Calculated properties

Calculations on a struck O lattice atom in aluminum(III) oxide (corundum lattice, 190-atom box at 0 K, struck atom with 4 bonds to Al, knock-on direction tilted roughly 3° from [-1010], 48° from heading straight at a bonded atom, O atom 2.5 Å ahead lying 0.1 Å off the initial line of flight) with r2SCAN molecular dynamics (remark: not checked against measurements) yield an energy stored in the relaxed damage (after a recoil of 22.6 eV) of 11.20 eV and an energy stored in the relaxed damage (after a recoil of 24.8 eV) of 11.44 eV.

Calculations on an O atom (bonded to 1 In, 1 Ga and 1 Zn; 2.50 Å from the defect) at interstitial H (charge +1; as a hydroxyl; nearest metals Ga at 2.4 Å, In at 2.4 Å, In at 2.7 Å, Zn at 2.8 Å and Zn at 3.0 Å) in amorphous In-Ga-Zn oxide (In:Ga:Zn = 2:1:2) with HSE06 on r2SCAN geometries (remark: such values missed their lab check; a learned potential made the glass; the sign means little, as η is near 1) yield a quadrupole coupling C_Q of ¹⁷O of -4.87 MHz.

Calculations on a surface Co atom (bonded to 9 Co, and to Cl of the adsorbate; level with the adsorbate-free surface's top heavy atom; one of 2 alike) beside reacted ClF3 (split into Cl (on Co) and 3 × F (on Co)) on Co(0001) (clean surface) (surface concentration Γ = 1.19 nm⁻²) with RPBE ΔSCF on r2SCAN+rVV10 geometries (remark: its lab check passed, but had no case like this; its calibration, in a metal, may not carry over; other products may be lower; about the mean of a spin-split line) yield a core-level Co 2p3/2 binding energy (from the Fermi level, calibrated to one measured line) of 778.04 eV.

With DD-RSH-CAM, we obtain for the Zr_B defect in Al7BN8 [No. 8] (atomically ordered alloy) (remark: less sure for a partly filled d or f shell; a charge may not be stable; the carriers may be the host's own; this method missed its lab check) a transition level above valence band (0/-1) of 5.56 eV, a transition level below conduction band (0/-1) of 0.35 eV, a transition level above valence band (-1/-2) of 5.57 eV and a transition level below conduction band (-1/-2) of 0.35 eV.

With PBE0-D3(BJ)//ωB97X-D3(BJ), we obtain for the capture of a free electron by vapor-phase Ni(C2H4)(CO)3 with dissociation to Ni(C2H4)(CO)2⁻ + CO (remark: not checked against measurements; the double hybrid and the other functionals disagree) a thermochemical threshold energy at 0 K of 0.28 eV.

Calculations on SbCl2(SH)(g) dissociating to SbCl2(g) and SH(g) with ωB97M-V//ωB97X-D3(BJ) (remark: not checked against measurements) yield a bond dissociation energy at 0 K of 2.55 eV.

Calculations on an O vacancy near the interface of amorphous Al2O3 on amorphous InGaZnO4 (0.4 Å into the amorphous Al2O3 from interface 2) with r2SCAN (remark: one site in one model; one charge is only metastable; the same calculation in HSE06 missed its lab check) yield a transition level above valence band of amorphous InGaZnO4 (+1/0) of 1.67 eV.

With rev-vdW-DF2, we obtain for F-doped Cu(111) (one substitutional dopant, site 2.1 Å below the surface) (remark: this method missed its lab check on pure metals) a substitution energy (F taken from gaseous HF minus ½ H2, Cu returned to solid Cu) of 1.69 eV and a segregation energy (from the like site 4.1 Å deep, negative if this site is favored) of -0.11 eV.

With r2SCAN+rVV10, we obtain for monoclinic (P21/c) HfO2 with Y on 6.25% of the cation sites and Ta on 6.25% of the cation sites (clamped to the polar phase's (001) plane at 0% biaxial strain, in its own lowest orientation, one quasi-random Hf28Y2Ta2O64 cell) an effective coordination number of Y of 6.7, a mean bond length of Y of 2.244 Å, an effective coordination number of Hf of 6.7, a mean bond length of Hf of 2.126 Å, an effective coordination number of Ta of 6.6 and a mean bond length of Ta of 2.043 Å.

Calculations on a 5-layer stack of GaSe in AbbA BccB CaaC AbbA BccB stacking (site order: bottom to top, uppercase = anion) with rev-vdW-DF2 (remark: not checked against measurements) yield a valence band maximum relative to the vacuum above of -5.422 eV and a conduction band minimum relative to the vacuum above of -4.474 eV.

With transition-state theory on r2SCAN+rVV10, we obtain for the reaction O-H* + Ru(acac)2(CO)2 → O-Ru(acac)(CO)2* + Hacac (Ru(acac)2(CO)2 = bis(acetylacetonato)dicarbonylruthenium) on amorphous Ta2O5 with 4.7 OH per nm² (1.27 nm² cell, gas at 10 Pa) (remark: this method missed its lab check on sticking probabilities; crowded by its periodic images; one patch of a glass that a learned potential made; the saddle may be that of another motion; the slab has a lower form) a Arrhenius activation energy of the reaction from the adsorbed state (250 °C) of 1.40 eV, a log10 of the prefactor of the reaction from the adsorbed state in s⁻¹ (250 °C) of 13.5, a log10 of the rate constant of the reaction from the adsorbed state in s⁻¹ (250 °C) of 0.0, a log10 of the reverse rate constant in s⁻¹ (250 °C) of 10.4 and a log10 of the reaction probability per collision (250 °C) of -5.6.

Calculations on w-Al0.67Sc0.33N with 4.17% As on the anion sublattice (fully relaxed, single Al32Sc16N46As2 SQS) with LDA (remark: not checked against measurements) yield a lattice constant a of 3.266 Å and a lattice constant c of 5.021 Å.

With r2SCAN-D4//ωB97X-D3(BJ), we obtain for an oxidative-addition intermediate for RuCl2(CO)2(g) + H2(g) → RuH2Cl2(CO)2(g) (in the singlet state, with the new bonds and those yet to be cleaved) (remark: not checked against measurements) an enthalpy at 298 K relative to the separated reactants of -17.8 kJ/mol.

With r2SCAN, we obtain for vacancy-assisted Si migration in iridium [No. 225] (on the Ir sublattice, in a pair with one Ir vacancy) a Bader charge of Si (at the transition state) of 1.57 e, a magnetic moment of Si (at the transition state) of 0.0 μB, a relaxation volume (at the transition state) of -3.8 Å³ and a shortest Si-Ir distance (at the transition state) of 2.28 Å.

Calculations on the gas-phase reaction SnMe3(OiPr) → SnMe2(OiPr) + Me with CCSD(T)//PBE0-D3(BJ) yield a bond dissociation enthalpy at 298 K of 289.5 kJ/mol.

With r2SCAN ΔSCF on r2SCAN+rVV10 geometries, we obtain for a Cl atom (bonded to Ti of the surface; one of 2 alike) of the adsorbed product of the step HfCl3* → HfCl2* + Cl* (earlier: HfCl4 dissociates at its bond to Cl) on bare TiN(100) (coverage 0.86 per nm²) (remark: its lab check passed, but had no case like this; the product may have lower forms) a core-level Cl 2p3/2 binding energy (from the Fermi level, calibrated to one measured line) of 197.94 eV.

With ωB97M-V/SMD//B3LYP-D4 with 12 explicit outer waters, we obtain for the aqueous equilibrium [FeF2(H2O)4]⁺ ⇌ [FeF2(OH)(H2O)3] + H⁺ (remark: this method missed its lab check; the method's mean absolute error on like measurements is 1.6 log units) a pKa at 25 °C of 4.2 and a standard Gibbs energy of reaction at 25 °C of 23.7 kJ/mol.

Calculations on an O atom (bonded to 4 In; 3.39 Å from the defect) at an O vacancy (charge 0; the missing O was bonded to 2 In and 1 Ga; nearest metals In at 1.7 Å, In at 1.7 Å, Ga at 2.6 Å, Ga at 3.1 Å and Ga at 3.3 Å) in a-In-Ga-O (cation ratio In:Ga = 2:1) with HSE06 on r2SCAN geometries (remark: such values missed their lab check; a learned potential made the glass; it may ionize in a larger cell) yield a quadrupole coupling C_Q of ¹⁷O of 2.22 MHz.

With HSE06 on r2SCAN geometries, we obtain for a Zn atom (bonded to 5 O; 3.70 Å from the defect) at an O vacancy holding one H (charge -1; as H on metal; the missing O was bonded to 2 In and 1 Ga; nearest metals Ga at 1.5 Å, In at 1.7 Å, In at 2.3 Å, Ga at 3.8 Å and In at 3.9 Å) in amorphous In-Ga-Zn-O (In:Ga:Zn = 2:1:1) (remark: such values missed their lab check; a learned potential made the glass; metals trap two of the electrons, and in HSE06 such forms are almost never as stable as charge +1) a quadrupole coupling C_Q of ⁶⁷Zn of -11.0 MHz.

With r2SCAN with a full core hole, we obtain for an O atom (neighbours Ga at 1.87 Å (which has 4 O), Zn at 2.04 Å (4 O), In at 2.18 Å (5 O), Zn at 2.23 Å (5 O)) in amorphous In-Ga-Zn-O (In:Ga:Zn = 1:1:4) (pristine, quenched model 3, 1 eV broadening, energies calibrated against the measured ZnO peak) (remark: such values missed their lab check; a learned potential made the glass) an onset of the O K-edge absorption (where the cross-section reaches 0.25 Mb) of 532.31 eV, a centroid of the O K-edge absorption (over 528 to 548 eV) of 538.64 eV, a peak energy of the O K-edge absorption (1st of 4 peaks) of 534.4 eV, a peak energy of the O K-edge absorption (2nd of 4 peaks) of 536.3 eV, a peak energy of the O K-edge absorption (3rd of 4 peaks) of 541.6 eV and a peak energy of the O K-edge absorption (4th of 4 peaks) of 545.2 eV.

Calculations on InAs (F-43m) with Si on 3.7% of the As sites (6.6×10²⁰ cm⁻³) (periodic array of neutral dopants, at the undoped r2SCAN+rVV10 lattice, no spin-orbit coupling) with LAK on r2SCAN geometries (remark: not checked against measurements) yield a Fermi level below the valence band edge (undoped host with as many holes in rigid bands) of 0.196 eV and a density of states at the Fermi level (undoped host with as many holes in rigid bands) of 5.2e+21 per eV per cm³.

With r2SCAN ΔSCF on r2SCAN+rVV10 geometries, we obtain for a C atom (in C9H24HfN3; bonded to 3 H and C; one of 3 alike) of the adsorbed product of the step O-H* + Hf(NEtMe)4 → O-Hf(NEtMe)3* + HNEtMe on OH-terminated amorphous SiO2 (4.1 OH nm⁻²) (surface concentration Γ = 0.69 nm⁻²) (remark: its lab check passed, but had no case like this; one small patch, and a learned potential made the glass; the surface is metastable, as it has a lower form; the product may have lower forms) a core-level C 1s binding energy (from the vacuum level of the adsorbate-free surface, calibrated to one measured line) of 290.27 eV.

Calculations on lone calcium atom on a free-standing one-layer 1H-NbS2 membrane with one vacant S column (two S atoms missing) (at the highest point of the minimum-energy path through the sheet) with rev-vdW-DF2 yield a deformation energy of the sheet of 3.28 eV.

Calculations on a Zn atom (neighbours O at 1.89, 1.93 and 1.99 Å; nearest metal Ga at 2.91 Å; 2.24 Å from the defect) at an O vacancy (charge +1; the missing O was bonded to 2 In, 1 Ga and 1 Zn; nearest metals In at 2.0 Å, Zn at 2.2 Å, Ga at 2.3 Å, In at 2.8 Å and Zn at 3.2 Å) in InGaZnO4 in the amorphous state with HSE06 on r2SCAN geometries (remark: a learned potential made the glass; it may ionize in a larger cell; this form is never the stable one in HSE06) yield a net s spin on the atom (in its PAW sphere) of 0.015 electrons, a net p spin on the atom (in its PAW sphere) of 0.020 electrons and a net d spin on the atom (in its PAW sphere) of 0.009 electrons.

Calculations on a free-standing (011) slab of monoclinic (P21/c) ZrO2 with 5 cation layers (nothing adsorbed on either face) with r2SCAN+rVV10 (remark: this method missed its lab check) yield a change from the bulk in the spacing between cation layers 1 and 2 (counted from the face with the higher vacuum level) of -3.7 %, a change from the bulk in the spacing between cation layers 2 and 3 (counted from the face with the higher vacuum level) of -1.2 %, a change from the bulk in the spacing between cation layers 3 and 4 (counted from the face with the higher vacuum level) of 5.3 % and a change from the bulk in the spacing between cation layers 4 and 5 (counted from the face with the higher vacuum level) of -16.5 %.

With HSE06-D3(BJ)//r2SCAN+rVV10, we obtain for the etch step (*Si)GeH2(OH) → *SiH + GeH(OH)(g) (GeH(OH) leaving) on H-terminated Si(111) (one H per surface Si atom) (1.15 nm² slab model) (remark: r2SCAN+rVV10 missed its lab check on barriers) an activation barrier of 1.56 eV, a reverse barrier (from the adsorbed products) of 0.45 eV and an overall barrier (largest rise from any state to a later one, desorption included) of 1.60 eV.

Calculations on H2O loss from the weakly bound gas-phase complex InH3(OH2)⁻ to give InH3⁻ with ωB97M-V//ωB97X-D3(BJ) (remark: not checked against measurements) yield a dissociation energy at 0 K of 0.39 eV.

With r2SCAN+rVV10, we obtain for Si2Cl6/r-SnO2(110) (clean) (associative (non-dissociative) adsorption at 0.78 nm⁻²) (remark: at best metastable, as a reacted form is lower in r2SCAN+rVV10) a shortest bond from adsorbate Cl to surface Sn of 2.85 Å, a largest change in Si-Cl bond length on adsorption of 0.040 Å and a largest change in Si-Si bond length on adsorption of 0.003 Å.

With rev-vdW-DF2, we obtain for N(CH3)2 on the Al-terminated (110) surface of Al3Ti a net Bader charge on the adsorbate of -0.94 e, a work function change on adsorption (one adsorbate per 1.4 nm²) of -0.36 eV and a highest harmonic wavenumber of the adsorbate of 2997 cm-1.

Calculations on an isolated pair of neutral Li and Br atoms (lowest electronic state found, head-on collision, by centre-of-mass energy) with scalar-relativistic Hartree-Fock (remark: not checked against measurements) yield a distance of closest approach (at 1 eV) of 1.522 Å, a distance of closest approach (at 3 eV) of 1.436 Å, a distance of closest approach (at 10 eV) of 1.249 Å, a distance of closest approach (at 30 eV) of 0.987 Å, a distance of closest approach (at 100 eV) of 0.685 Å and a distance of closest approach (at 300 eV) of 0.4788 Å.

With LC-ωPBE-D3(BJ)/SMD//B3LYP-D4 with no outer waters, we obtain for the complexation reaction [Ga(H2O)6]³⁺ + C4H5NO4²⁻ = [Ga(C4H5NO4)(H2O)3]⁺ + 3 H2O in water (ligand, in any protonation state: iminodiacetate) (remark: the same calculation in ωB97M-V/SMD missed its lab check; the method's mean absolute error on like measurements is 8.8 log units) a log10 of the binding constant at 25 °C of 36.1.

Calculations on gaseous SbMe⁺ (doublet, cation of: methylantimony) with ωB97X-D3(BJ) yield a Sb-C distance of 2.087 Å.